Task: estimate the PBEsol+DMFT result for Ca3NiAl3Si2 (10-10) in P-62m, #189 (5.9 Å thick film).
Answer: largest lasting moment of a d shell in the paramagnet 0.071 μB, largest instantaneous moment of a d shell 0.963 μB and mass enhancement of the quasiparticles 1.029

Q: What does PBEsol+DMFT give for CrB-type MnB?
A: The largest lasting moment of a d shell in the paramagnet is 1.267 μB and the largest instantaneous moment of a d shell is 2.249 μB.

Task: estimate the optB88-vdW result for neutral interstitial lanthanum in La4PdAg3 in Pmm2, #25 (32-atom cell, chemical potentials of the pure elements) (remark: doubtful: it includes the strain energy of another functional's geometry).
Answer: defect formation energy 2.20 eV

Task: estimate the DFT (PBEsol) result for Ta7Mo in Cmmm, #65.
Answer: volume 17.4 Å³ per atom

Task: estimate the r2SCAN meta-GGA result for Cu2Al2TeSeS2 in P1, #1.
Answer: density 4.422 g/cm³, mean distance to the nearest neighbour 2.354 Å, lattice constant a 5.560 Å, lattice constant b 5.567 Å, lattice constant c 10.96 Å and mean distance from Se to its 4 nearest neighbours 2.417 Å

Q: What does vdW-DF give for W3S5Te in Cm, #8 (remark: doubtful: it includes the strain energy of another functional's geometry)?
A: The energy of formation is -0.71 eV per atom.

Task: estimate the OFR2 result for a neutral silver monovacancy in Au3Ag2 in P4/m, #83 (simulation box of 30 atoms).
Answer: density of states within about 0.4 eV of the Fermi level 0.265 states/eV per atom

Q: What does r2SCAN meta-GGA give for cadmium replacing yttrium in Y2Sc5InN8 in C2/m, #12 (1 out of 6)?
A: The lattice constant a is 10.85 Å, the lattice constant b is 3.269 Å, the lattice constant c is 11.30 Å, the mean distance from the doped site to its 6 nearest neighbours is 2.440 Å and the change in volume per atom is -0.408 %.

Task: estimate the HISS result for MoSi2-type Au2Al (100) (8.3 Å thick film).
Answer: calculated band gap 0.00 eV
In experiments on bulk Au2Al (phase not stated), the band gap is 0 eV (metallic, no gap).

Task: estimate the r2SCAN+rVV10 result for Sr substituting for Ca (site 1 of 2) in Ca4SnTe5 in I4/mmm (25% Sr).
Answer: calculated widest gap near the Fermi level 0.924 eV and calculated gap between filled and empty levels 0.924 eV

Task: estimate the SevenNet-l3i5+D3(BJ) (machine-learned potential) result for Ca4Ag4Te4I3Cl in Cm, #8.
Answer: volume 30.4 Å³ per atom

Q: What does r2SCAN meta-GGA give for Mg4Pd6SnPb in C2/m, #12?
A: The mean distance from Sn to its 8 nearest neighbours is 2.763 Å and the mean distance from Pb to its 8 nearest neighbours is 2.844 Å.

Task: estimate the r2SCAN meta-GGA result for a neutral Cs vacancy in Cs2PdH2 in Pnnm (30-atom cell, from the pure elements).
Answer: defect formation energy 2.64 eV

Task: estimate the DFT (PBEsol) result for ZrCuGa in Pnma, #62.
Answer: energy of formation -0.50 eV per atom

Task: estimate the GAM result for a thin (100)-oriented layer of SrAu4ZnIn (approx. thickness 7 Å, Pt instead of the outermost Au).
Answer: density of states within about 0.2 eV of the Fermi level 0.473 states/eV per atom

Q: What does HSE06 hybrid DFT give for TiMoWO9 in P4mm, #99?
A: The calculated band gap is 0.00 eV.

Task: estimate the r2SCAN meta-GGA result for a neutral indium monovacancy (site 1 of 5) in In7GaSb8 in Pmm2, #25 (32-atom cell, chemical potentials of the pure elements) (remark: doubtful).
Answer: defect formation energy 2.71 eV

Task: estimate the DFT (PBEsol) result for ZnIn2VO6 in P1, #1.
Answer: calculated gap between filled and empty levels 0.000 eV

Task: estimate the vdW-DF2 result for Ti3Nb3GeSi2 in P-62m, #189.
Answer: energy of formation -0.43 eV per atom

Q: What does DFT-LDA give for the (110) surface of PdAuAgCu in P4mm (6.1 Å film) (remark: doubtful)?
A: The density of states within about 0.2 eV of the Fermi level is 0.320 states/eV per atom.

Q: What does DFT (PBEsol) give for V2Se3 (010) in Cm, #8 (5.2 Å thick film)?
A: The calculated band gap is 0.00 eV.

Q: What does DFT (PBEsol) give for vanadium replacing niobium in Cs5Nb2S4Cl9 in Immm, #71 (1 out of 4)?
A: The substitution energy is 1.24 eV.

Q: What does r2SCAN meta-GGA give for Pb8Se3Te5 in P2/m?
A: The lattice constant a is 9.044 Å, the lattice constant b is 6.435 Å and the lattice constant c is 10.09 Å.

Task: estimate the DFT-LDA result for Zr4GeC2As (11-20) in P-6m2, #187 (5.0 Å thick film) (remark: doubtful: it includes the strain energy of another functional's geometry).
Answer: surface energy 2.28 J/m²

Task: estimate the EAM (force field) result for Ta2Mo in P4/nmm, #129.
Answer: elastic constant C44 94.27 GPa, Poisson's ratio (Hill average) 0.331, longitudinal speed of sound in a polycrystal 4.639 km/s, transverse speed of sound in a polycrystal 2.331 km/s and elastic Debye temperature 302.2 K

Task: estimate the r2SCAN+rVV10 result for Bi substituting for Zn in Zn2SiO4 in I-42d (1 in 8).
Answer: calculated widest gap near the Fermi level 3.199 eV and calculated gap between filled and empty levels 0.000 eV
When undoped Zn2SiO4 (willemite, R-3) is measured, the band gap is 5.4 eV.

Task: estimate the vdW-DF-cx result for LiBaBi (11-20) in P6_3/mmc, #194 (7.5 Å thick film).
Answer: work function 2.89 eV

Q: What does r2SCAN meta-GGA give for trirutile Ta2VO6 (remark: not the ground state)?
A: The largest spin moment on one atom is 2.215 μB.

Q: What does DFT-LDA give for URhGa5 in P4/mmm, #123?
A: The density of states within about 0.4 eV of the Fermi level is 0.883 states/eV per atom.

Task: estimate the r2SCAN meta-GGA result for BaMg2Bi2 in I4/mmm, #139.
Answer: calculated band gap 0.54 eV

Task: estimate the DFT-LDA result for RhCoCuAl3 (010) in Amm2, #38 (6.2 Å thick film) (remark: doubtful: it includes the strain energy of another functional's geometry).
Answer: surface energy 1.96 J/m²

Q: What does r2SCAN meta-GGA give for CrAl in Imma, #74?
A: The density of states within about 0.2 eV of the Fermi level is 0.833 states/eV per atom and the mean Fermi velocity is 2.781 10⁵ m/s.